Calculated properties

compound & symmetry & theory & remark & maximum zone-center phonon frequency (no LO-TO splitting) [cm⁻¹] \\
\hline
Na2BeB2O5 & C2 & r2SCAN & without LO-TO splitting & 1399 \\